We ran HSE06 on a $\mathrm{Ir_{i}}$ center in corundum (Al$_2$O$_3$) (charge 0, spin 1/2, about C1 symmetry, nucleus: Ir with 5 O at 2.01 to 2.48 Å and 1 Al at 2.18 Å, part of the defect and with the most spin) (remark: transition-metal guests' couplings missed their lab check; this charge is never the stable one; the orbital term is left out, and may be large; the isotropic part lacks core polarization; in a test radical the isotropic part was over 25% off the all-electron value) and found that its anisotropic ¹⁹³Ir hyperfine constant b (A∥ = a + 2b) is -24.7 MHz.

We ran PBEsol on HSE06 geometries on Ir on Si's site in β-Si3N4 (P63/m) (charge -1, spin 1, about Cs symmetry, nucleus: Ir with 5 N at 1.94 to 2.51 Å, part of the defect and with the most spin) (remark: transition-metal guests' couplings missed their lab check; the ground state is unsure; the orbital term is left out, and may be large; the isotropic part lacks core polarization) and found that its anisotropic ¹⁹³Ir hyperfine constant b (A∥ = a + 2b) is -20.6 MHz.